DFT results

Ir2CuGa [Fm-3m] by DFT (r2SCAN) → Fermi-level DOS projected onto Ir 5d orbitals (per eV per Ir atom) 1.27, Fermi-level DOS projected onto Cu 3d orbitals (per eV per Cu atom) 0.77, Fermi-level DOS projected onto Ga 4s orbitals (per eV per Ga atom) 0.023, Fermi-level DOS projected onto Ga 4p orbitals (per eV per Ga atom) 0.12
tetragonal Ta4WMn [P4/mmm, No. 123] by DFT (r2SCAN) → Fermi-level DOS projected onto Ta 5d orbitals (per eV per Ta atom) 0.49, Fermi-level DOS projected onto W 5d orbitals (per eV per W atom) 0.87, Fermi-level DOS projected onto Mn 3d orbitals (per eV per Mn atom) 0.43
tetragonal CaAg2Sn2 [I4/mmm, No. 139] by DFT (r2SCAN) → Fermi-level DOS projected onto Ca 3d orbitals (per eV per Ca atom) 0.27, Fermi-level DOS projected onto Ag 4d orbitals (per eV per Ag atom) 0.077, Fermi-level DOS projected onto Sn 5s orbitals (per eV per Sn atom) 0.041, Fermi-level DOS projected onto Sn 5p orbitals (per eV per Sn atom) 0.52
hexagonal Zr6NiP2 [P-62m, No. 189] by DFT (r2SCAN) → Fermi-level DOS projected onto Zr 4d orbitals (per eV per Zr atom) 0.84, Fermi-level DOS projected onto Ni 3d orbitals (per eV per Ni atom) 0.43, Fermi-level DOS projected onto P 3p orbitals (per eV per P atom) 0.098
monoclinic SrAg2In2 [C2/m, No. 12] by DFT (r2SCAN) → Fermi-level DOS projected onto Sr 4d orbitals (per eV per Sr atom) 0.44, Fermi-level DOS projected onto Ag 4d orbitals (per eV per Ag atom) 0.046, Fermi-level DOS projected onto In 5s orbitals (per eV per In atom) 0.058, Fermi-level DOS projected onto In 5p orbitals (per eV per In atom) 0.49
orthorhombic Rh2Pd3Pt3 [Pmmm, No. 47] by DFT (r2SCAN) → Fermi-level DOS projected onto Rh 4d orbitals (per eV per Rh atom) 1.79, Fermi-level DOS projected onto Pd 4d orbitals (per eV per Pd atom) 0.99, Fermi-level DOS projected onto Pt 5d orbitals (per eV per Pt atom) 1.18
Sr2GaSnP [P21/m] by r2SCAN+rVV10 → Fermi-level DOS projected onto Sr 4d orbitals (per eV per Sr atom) 0.032, Fermi-level DOS projected onto Ga 4s orbitals (per eV per Ga atom) 0.002, Fermi-level DOS projected onto Ga 4p orbitals (per eV per Ga atom) 0.050, Fermi-level DOS projected onto Sn 5s orbitals (per eV per Sn atom) 0.00, Fermi-level DOS projected onto Sn 5p orbitals (per eV per Sn atom) 0.012, Fermi-level DOS projected onto P 3p orbitals (per eV per P atom) 0.015
orthorhombic In5Bi [Cmmm, No. 65] by DFT (r2SCAN) → Fermi-level DOS projected onto In 5s orbitals (per eV per In atom) 0.11, Fermi-level DOS projected onto In 5p orbitals (per eV per In atom) 0.28, Fermi-level DOS projected onto Bi 6s orbitals (per eV per Bi atom) 0.044, Fermi-level DOS projected onto Bi 6p orbitals (per eV per Bi atom) 0.49
monoclinic ZrTi2Ni2Pd2As4 [Pm, No. 6] by DFT (r2SCAN) → Fermi-level DOS projected onto Zr 4d orbitals (per eV per Zr atom) 0.31, Fermi-level DOS projected onto Ti 3d orbitals (per eV per Ti atom) 0.45, Fermi-level DOS projected onto Ni 3d orbitals (per eV per Ni atom) 0.19, Fermi-level DOS projected onto Pd 4d orbitals (per eV per Pd atom) 0.079, Fermi-level DOS projected onto As 4s orbitals (per eV per As atom) 0.005, Fermi-level DOS projected onto As 4p orbitals (per eV per As atom) 0.066
cubic Mn2FeRu [F-43m, No. 216] by DFT (r2SCAN) → Fermi-level DOS projected onto Mn 3d orbitals (per eV per Mn atom) 0.56, Fermi-level DOS projected onto Fe 3d orbitals (per eV per Fe atom) 1.34, Fermi-level DOS projected onto Ru 4d orbitals (per eV per Ru atom) 0.51
Zr2WSi2 [P4/mbm] by DFT (r2SCAN) → Fermi-level DOS projected onto Zr 4d orbitals (per eV per Zr atom) 0.30, Fermi-level DOS projected onto W 5d orbitals (per eV per W atom) 0.59, Fermi-level DOS projected onto Si 3p orbitals (per eV per Si atom) 0.070
trigonal ordered Hf0.75Zr0.25Zn2 [P3m1, No. 156] by DFT (r2SCAN) → Fermi-level DOS projected onto Hf 5d orbitals (per eV per Hf atom) 0.83, Fermi-level DOS projected onto Zr 4d orbitals (per eV per Zr atom) 0.82, Fermi-level DOS projected onto Zn 3d orbitals (per eV per Zn atom) 0.014